When C₆H₆N₂O₅ (P2₁/c, monoclinic) (external pressure of 2 GPa) is calculated with HSE06+D3, the theoretical electronic band gap is 4.20 eV.